DFT results

compound	space group	system	method	remark	result
orthorhombic LaNi2SbC	#63	-	HSE06 hybrid DFT	-	D(E) averaged from about 0.4 eV below to about 0.4 eV above EF 0.510 states/eV per atom
Cu3AsSe4	I-42m	Sb substituting for Cu (site 2 of 2), 1 in 12	optPBE-vdW	-	D(E) averaged from about 0.4 eV below to about 0.4 eV above EF 0.527 states/eV per atom
tetragonal V7Rh	#139	Cr-for-vanadium substitution (next to 1 Rh and 13 V), substitution level 1/28	HSE06 hybrid DFT	-	D(E) averaged from about 0.4 eV below to about 0.4 eV above EF 0.692 states/eV per atom
cubic IrPt7	#225	neutral antisite Pt on the Ir sublattice, periodic cell with 32 atoms	DFT (PBEsol)	-	D(E) averaged from about 0.4 eV below to about 0.4 eV above EF 1.465 states/eV per atom
orthorhombic MoCoGe4	#26	-	DFT (PBEsol)	-	D(E) averaged from about 0.4 eV below to about 0.4 eV above EF 0.420 states/eV per atom
orthorhombic Mn2Fe2CoNi11	#47	Cr-for-Fe substitution, substitution level 1/4	DFT (PBEsol)	-	D(E) averaged from about 0.4 eV below to about 0.4 eV above EF 0.987 states/eV per atom; spin polarization P close to the Fermi level -0.05 %; net spin magnetic moment per cell 35.87 Bohr magnetons; maximum atom-resolved spin moment 3.101 Bohr magnetons
Hf3Zr2Se6Te4	P3m1	neutral Se-on-Te antisite (site 1 of 4), 45-atom cell	r²SCAN+D3(BJ)+SOC	-	D(E) averaged from about 0.4 eV below to about 0.4 eV above EF 0.205 states/eV per atom
tetragonal Y4Rh3Au	#123	-	vdW-DF2	-	D(E) averaged from about 0.4 eV below to about 0.4 eV above EF 0.574 states/eV per atom
tetragonal BaZn2Ga6	#123	-	DFT (PBEsol)	doubtful	D(E) averaged from about 0.4 eV below to about 0.4 eV above EF 0.340 states/eV per atom
rhombohedral Cu7Al6	#166	Ag-for-Cu substitution (12-fold site), substitution level 1/28	SOGGA	doubtful	D(E) averaged from about 0.4 eV below to about 0.4 eV above EF 0.302 states/eV per atom
rhombohedral Ag3CuCo2Sn2	#166	neutral Sn vacancy, periodic cell with 32 atoms	DFT (PBEsol)	-	D(E) averaged from about 0.4 eV below to about 0.4 eV above EF 0.716 states/eV per atom; spin polarization P close to the Fermi level -39.35 %; maximum atom-resolved spin moment 1.051 Bohr magnetons
Ga5N4As	R3m	-	r2SCAN meta-GGA	-	D(E) averaged from about 0.4 eV below to about 0.4 eV above EF 0.090 states/eV per atom
rhombohedral La2RuZn3	#166	-	LAK	-	D(E) averaged from about 0.4 eV below to about 0.4 eV above EF 0.698 states/eV per atom
tetragonal Mg2Rh5CoB2	#127	-	AM05	-	D(E) averaged from about 0.4 eV below to about 0.4 eV above EF 0.599 states/eV per atom; spin polarization P close to the Fermi level -35.69 %; maximum atom-resolved spin moment 1.985 Bohr magnetons
orthorhombic Sr2CaPt4Ga3	#21	Au-for-Pt substitution (site 3 of 3), substitution level 1/12	BEEF-vdW	-	D(E) averaged from about 0.4 eV below to about 0.4 eV above EF 0.491 states/eV per atom
triclinic GeSi12C3	#1	neutral Si vacancy (site 6 of 12), periodic cell with 32 atoms	HSE06 hybrid DFT	-	D(E) averaged from about 0.4 eV below to about 0.4 eV above EF 0.091 states/eV per atom